Calculated properties

## gas-phase dissociative ionization e⁻ + TiCp2Me2 → TiCpMe2 + Cp⁺ + 2 e⁻
B2GP-PLYP-D3(BJ)//ωB97X-D3(BJ) results
remark: not checked against measurements
thermodynamic energy threshold E_thr at 0 K: 11.80 eV

## wurtzite AlN with Y on 16.7% of the cation sites, (0001) film at +2% biaxial strain, one quasi-random Al40Y8N48 cell
DFT (LDA) results
remark: not checked against measurements
unit-cell edge length a: 3.270 Å
unit-cell edge c: 4.939 Å

## the Σ3 (110)/(114)[1-10] asymmetric tilt grain boundary in fluorite NiSi2
PBEsol + Landauer transport results
remark: the same calculation in r2SCAN missed its lab check on pure metals' clean boundaries
RA: 2.72 fΩ m²
average probability of electron reflection: 60.9 %
area-normalised Landauer conductance, G/A: 0.2236 ×10¹⁵ S/m²

## Ru_2 cluster on the clean RuO₂(110) surface, no reaction with the surface
r2SCAN+rVV10 results
remark: this method missed its lab check; rests on an intact structure that is metastable against reacting with the surface; the slab's magnetism may be an artefact
energy of the heaped or upright form less the flat-lying form: 2.02 eV

## amorphous SiO₂ with 4.1 OH/nm², reaction O-H* + CoCp2 → O-Co(C5H5)* + CpH (CoCp2 = bis(cyclopentadienyl)cobalt) at a full inhibitor layer of (dimethylamino)trimethylsilane (bound by SiMe3(NMe2) + H* → SiC3H9* + C2H7N; 2.8 per nm²), less one molecule per cell,, supercell area of 1.45 nm²
rev-vdW-DF2//r2SCAN+rVV10 results
remark: not checked against measurements; one patch of a glass that a learned potential made; the slab has a lower form
transition-state energy relative to the separated reactants: 0.97 eV
activation barrier from the adsorbed state: 1.65 eV
ΔETS, inhibited minus uninhibited surface, each at its best site: 1.02 eV
reaction energy before product desorption, relative to the separated reactants: 0.34 eV
overall reaction energy, separated reactants to separated products: 1.29 eV

## wurtzite-structure AlN containing 16.7 at.% calcium and 16.7 at.% hafnium relative to total cations, (0001) film, biaxial strain ε = 0%, one Al₃₂Ca₈Hf₈N₄₈ quasirandom cell, no domain walls
r2SCAN+rVV10 results
frozen-ion piezoelectric stress coefficient e33: -0.50 C m⁻²
internal-strain contribution to the piezoelectric constant e33: 2.24 C m⁻²
C33 (clamped-ion): 373 GPa

## metal-insulator-metal stack (amorphous Al₂O₃, Mo(110) electrodes, O excess of 6.2 atoms/nm²), mean line of the regular O atoms 3 to 5.5 Å from the metal in the amorphous Al2O3 in a stack
r2SCAN ΔSCF results
remark: one small model of the interface; the stack has a lower, rebuilt form; the oxide's binding energies are probably too high
XPS binding energy of O 1s with respect to the Fermi level, calibrated to a single experimental line: 531.95 eV

## Cl occupying the oxygen site in a-InGaZnO₄ cooled from the melt at 3 K/ps, site-averaged, EF at the CBM, relative to ½Cl₂ and ½O₂
hybrid DFT (HSE06) results
remark: a learned potential made the glass; not checked against measurements
energy of formation for charge state +1: 1.85 eV

## (0001) surface of β-Si₃N₄ bearing 6.0 NH₂ and 6.0 NH per square nanometer, band of the antisymmetric N-H stretch of NH2 bonded to Hf and Si (mixed with the N-H stretch of weakly hydrogen-bonded NH bonded to two Si; one mode per cell) at the reacting site after the step N-H* + Hf(NMe2)4 → N-Hf(NMe2)3* + HNMe2, simulation cell of 1.5 nm²
DFT-PBEsol results
remark: not checked against measurements; the product may have lower forms; rough, from few k-points
integrated IR absorption intensity per cell, summed over both in-plane polarisations: 59 km/mol

## germanium (space group Fd3̄m, #227), 1/2[11̄0](111) slip, glide-set slip
DFT (r2SCAN) results
length of the slip vector, b: 4.014 Å

## gaseous CrCp2, name: bis(cyclopentadienyl)chromium
PBE0-D3(BJ)//ωB97X-D3(BJ) results
electronic energy of the S = 2 state relative to the S = 1 state: 0.22 eV

## gas-phase bond fission of SnH₂F yielding SnH₂ + F
ωB97M-V//ωB97X-D3(BJ) results
remark: not checked against measurements
energy required to break the bond at T = 0 K: 3.87 eV

## a free-standing (100) film of 6 cation layers cut from antipolar orthorhombic (Pbca) ZrO2, indexed on a 10.1 × 5.3 × 5.1 Å cell, with 2 HCl taken up on each face per 27 Å² cell
LDA on r2SCAN+rVV10 geometries results
remark: not checked against measurements
specific surface energy (mean of both faces, relative to the crystal and free HCl at 0 K): -0.5 J m-2
excess energy over the bulk monoclinic (P21/c) polymorph and free HCl molecules at 0 K: -126.2 meV per cation
bulk energy difference ΔE, parent phase minus monoclinic (P21/c) phase: 26.4 meV per cation
mean HCl uptake energy per molecule, relative to the adsorbate-free film (negative if downhill): -2.086 eV

## anatase titanium(IV) oxide, Re-on-Ti substitution
hybrid DFT (HSE06) results
shortest Re–O bond length, q = 0: 1.98 Å
off-centre displacement of the Re atom at charge 0: 0.01 Å

## Ga_In with added H near the a-HfO₂/a-In₂O₃ interface, 3.1 Å deep in a-In₂O₃, measured from interface 1
DFT (r2SCAN) results
remark: one site in one model; not checked against measurements
H binding energy relative to interstitial H 4.9 Å into a-In₂O₃, positive if bound, EF at the VBM of a-In₂O₃: -0.17 eV
Eb(H) referenced to H interstitial 4.9 Å inside a-In₂O₃, bound > 0, EF = midgap of a-In₂O₃: -0.17 eV
hydrogen binding energy with respect to interstitial H 4.9 Å into amorphous In₂O₃ (positive = bound), Fermi level at the conduction-band minimum of amorphous In₂O₃: 0.19 eV

## a single Nb adatom on one layer of pseudomorphic Nb on W(110)
r2SCAN+rVV10 results
remark: the added element's arrangement is assumed
nearest-neighbor Nb distance at the lowest-energy site: 2.61 Å
height h at the preferred adsorption site, above the top atom of the clean surface: 2.03 Å
Bader charge at the most stable site: -0.10 e
adatom spin moment magnitude (Hirshfeld) at the preferred adsorption site: 1.69 μB

## gas-phase reaction Ir(MeCp)(chd) + HF → IrF(chd) + MeCpH, chd: 1,3-cyclohexadiene
r2SCAN-D4//PBE0-D3(BJ) results
remark: not checked against measurements; the saddle lies below the separated products; the barrier from the reactants' complex may be much higher
single-step enthalpy barrier at 298 K from separated reactants: 97.4 kJ/mol

## polar orthorhombic (Pca2_1) Hf₀.₅Zr₀.₅O₂, Al on 6.25% of cation sites, compensating O vacancies on 1.56% of O sites, uncompensated O vacancies on 1.56% of O sites, zero stress, one Hf₁₅Zr₁₅Al₂O₆₂ special quasirandom structure (SQS)
hybrid DFT (HSE06) results
remark: not checked against measurements
unit-cell edge length a: 5.240 Å
unit-cell edge b: 5.018 Å
unit-cell edge c: 5.048 Å

## hafnium(IV) oxide (space group P2₁/c, #14), monoclinic baddeleyite phase, a < b < c, β = 100°, sheared on the (101) plane in the [010] direction, other stresses relaxed to zero
DFT-PBEsol results
remark: not checked against measurements
engineering shear strain at peak shear stress: 17.5 %

## gas-phase reaction ZnMe(NEtMe) → ZnHMe + MeN=CHMe
transition-state theory on CCSD(T)//PBE0-D3(BJ) results
remark: not checked against measurements
log10 of the first-order rate coefficient at the high-pressure limit, in s⁻¹, at 200 °C: -5.1
log10 of the first-order rate coefficient at the high-pressure limit, in s⁻¹, at 300 °C: -1.8
log10 of the first-order rate coefficient at the high-pressure limit, in s⁻¹, at 400 °C: 0.5

## gas-phase reaction Zn(SH)₂⁻ → Zn(SH)⁻ + SH
ωB97M-V//ωB97X-D3(BJ) results
remark: not checked against measurements
E_diss at 0 K: 2.49 eV

## reaction WF₆(g) + e⁻ → WF₅⁺(g) + F⁻(g) + e⁻
r2SCAN-D4//ωB97X-D3(BJ) results
remark: not checked against measurements
thermodynamic energy threshold E_thr at 0 K: 10.83 eV

## aqueous cleavage of the Si-O bond of Si(OH)2(O⁻)-OSiH3 (a cluster model of SiO2 in an alkali) by acid hydrolysis with H3O⁺, associative pathway, 3 additional explicit waters, etchant concentration 1 mol/L
r2SCAN-D4/SMD//B3LYP-D4 results
remark: this method missed its lab check
ΔGRC relative to isolated reactants (T = 25 °C): -67.8 kJ/mol
G(TS1) − G(separated reactants) for Si–O formation at 25 °C: -19.7 kJ/mol
Gibbs free energy of the first intermediate (adduct) relative to the separated reactants at 25 °C: -22.7 kJ/mol
Gibbs energy ΔG of the 2nd intermediate (addition complex) relative to the infinitely separated reactants at 25 °C: -1.3 kJ/mol
Gibbs free energy of the product complex relative to the separated reactants at 25 °C: -52.5 kJ/mol

## reactant complex of the gas-phase ligand exchange Ru(EtCp)2 + AlCl3 → Ru(EtCp)Cl + Al(EtCp)Cl2, singlet spin state
PW6B95-D3(BJ)//ωB97X-D3(BJ) results
remark: not checked against measurements
relative enthalpy ΔH at 298 K (isolated reactants taken as zero): -76.1 kJ/mol